{"compound": "cubic NZr", "space_group": "Fm-3m", "system": "isotropic in-plane tensile strain, (100) orientation, out-of-plane lattice spacing optimized", "method": "r2SCAN", "remark": "past the first instability in r2SCAN", "length of the most stretched Zr–N bond at 10% biaxial strain [angstrom]": 2.522, "length of the most stretched Zr–N bond at 12% biaxial strain [angstrom]": 2.568, "length of the most stretched Zr–N bond at 14% biaxial strain [angstrom]": 2.614, "length of the most stretched Zr–N bond at 16% biaxial strain [angstrom]": 2.660, "length of the most stretched Zr–N bond at 18% biaxial strain [angstrom]": 2.706, "length of the most stretched Zr–N bond at 20% biaxial strain [angstrom]": 2.752}